{"formula": "amorphous In-Ga-Zn oxide (In:Ga:Zn = 2:3:1)", "case": "In atom (bonded to 4 O; to 5 O without the defect; 2.81 Å from the defect) at an O vacancy holding one H (charge +1; as H on metal; the missing O was bonded to 2 In and 2 Ga; nearest metals Ga at 1.9 Å, Ga at 2.4 Å, In at 2.4 Å, In at 2.8 Å and In at 3.4 Å)", "xc": "LAK on r2SCAN geometries", "remark": "such values missed their lab check, which had only other elements; a learned potential made the glass", "¹¹⁵In NQCC (C_Q) [MHz]": 536}
{"formula": "amorphous GeS2", "case": "reaction Ge-S + HCl → Ge-Cl + H-S of one molecule with one Ge-S bond, at one 2.34 Å bond picked for a low transition state, with the attacked Ge bonded to 2 S, and the leaving S to 2 Ge at an angle of 83° to the bond", "xc": "transition-state theory on r2SCAN+rVV10", "remark": "not checked against measurements; a learned potential made the glass; no tunnelling or back reaction", "log₁₀ A (pre-exponential factor A in s⁻¹, with zero-point correction, 900 °C)": 12.8}
{"formula": "Rh(CH2CHCH2)3* → Rh(CH2CHCH2)2(CH2CHCH)* + H* on Rh(111) precovered with 3.8 NH/nm²", "case": "1.57 nm² cell", "xc": "RPBE//rev-vdW-DF2", "remark": "the reactant is unbound in this method, so this means little", "activation energy (E_a) relative to the adsorbed reactant state [eV]": 0.45}
{"formula": "bare monoclinic HfO2(001)", "case": "ordered monolayer of the phosphonic acid C6H2F5O3P (R-PO(OH)2 → RPO3H* + H*, R = pentafluorophenyl, H* on a surface anion), 2.53 molecules per nm², 2 per cell", "xc": "rev-vdW-DF2", "remark": "this kind of calculation missed its lab check; such tilts were far too large; protons moved, so the layer isn't quite the equation's product; includes a rearrangement of the surface", "mean tilt angle θ of the tails relative to the surface normal [°]": 27.5}
{"formula": "outward migration of Cl at the C54-phase TiSi2(131) surface with mixed Si/Ti termination", "case": "axes a < b < c, 1.4 Cl atoms/nm², from its most stable site 2.15 to 4.3 Å deep to that on the surface", "xc": "r2SCAN+rVV10 on rescaled rev-vdW-DF2 geometries", "remark": "not checked against measurements; a host atom moved far off its site; metastable, as a structure with a displaced host atom lies over 1 eV lower; the saddle leads to a state with a displaced host atom; not the effective barrier, as the route passes a lower minimum that would trap the atom", "energy of the saddle point relative to the starting site, without zero-point energy [eV]": 0.10}
{"formula": "transition state for the gas-phase silylation reaction ReCl5 + Si2H6 → Re(SiH3)Cl4 + SiH3Cl", "case": "triplet path", "xc": "ωB97X-V", "forming Si–Cl bond length [Å]": 2.34, "BO_Mayer(Si–Cl) of the forming bond": 0.62}
{"formula": "third transition state in the aqueous cleavage of the Si-Si bond of Si(SiH3)F2-SiH3 (a cluster model of silicon) by F⁻", "case": "2 further explicit waters, etchant at 1 mol/L, associative path; at this point: 2 H transfers", "xc": "ωB97M-V/SMD//B3LYP-D4", "IAO partial charge of the central Si [e]": 1.65, "net atomic charge of the leaving Si from IAO population analysis [e]": -0.19}
{"formula": "gaseous GaMe2(StBu)", "case": "name: (tert-butanethiolato)dimethylgallium", "xc": "binary-encounter-Bethe (BEB) theory on G0W0 levels//ωB97X-D3(BJ)", "remark": "not checked against measurements", "total EI cross section (10 eV) [Å²]": 0.338, "total EI cross section (12 eV) [Å²]": 1.44, "total EI cross section (15 eV) [Å²]": 4.21, "total EI cross section (20 eV) [Å²]": 10.2, "total EI cross section (30 eV) [Å²]": 18.4, "total EI cross section (50 eV) [Å²]": 24.7}
{"formula": "zinc-blende boron arsenide", "case": "V_As center, net spin 1 μB at charge 0 and 0 μB at charge -1", "xc": "DD-r2SCAN", "remark": "the same atoms are lower as another defect; the spin is unsure; may be a broken-symmetry spin state; such values missed their lab check", "free-to-bound emission linewidth at 0 K (electron capture in charge state 0) [eV]": 0.10, "PL FWHM (0 K, hole capture, initial charge -1) [eV]": 0.10}
{"formula": "the transition state of the gas-phase silylation Ti(CH3CH(CH3)O)4 + Si2H6 → Ti(CH3CH(CH3)O)3(SiH3) + SiH3OCH(CH3)2", "case": "singlet path", "xc": "ωB97X-D3(BJ)", "absolute frequency of the imaginary mode [1/cm]": 237, "Ti–Si distance for the extra bond between the two reactants [Å]": 2.73, "MBO of the extra Ti–Si bond between the two reactants": 0.28, "Hirshfeld charge of the first reactant fragment [e]": 0.11}
{"formula": "rock-salt TaC", "sg": "Fm-3m", "case": "interstitial F, in the lowest form on its migration path", "xc": "GGA-PBEsol", "remark": "not checked against measurements", "algebraically smallest eigenvalue of P_ij, the elastic dipole tensor (positive if the crystal expands) [eV]": 15.1, "intermediate eigenvalue of the elastic dipole tensor (positive for lattice expansion) [eV]": 28.2, "maximum eigenvalue of the elastic dipole tensor P_ij (positive = expansive) [eV]": 36.3}
{"formula": "clean anatase TiO2(101)", "case": "surface Ti atom (bonded to 4 O, and to N of the adsorbate; 0.9 Å below the adsorbate-free surface's top heavy atom) beside the adsorbed product of the step Hf(NMe2)3* → Hf(NMe2)2* + NMe2* (earlier: Hf(NMe2)4 dissociates at its bond to NMe2), coverage 0.86 per nm²", "xc": "r2SCAN+rVV10", "remark": "the product may have lower forms", "length of the shortest titanium–oxygen bond [Å]": 1.86, "largest bond length d(Ti–O) [Å]": 2.02, "Ti–N bond length to the adsorbate [Å]": 1.91}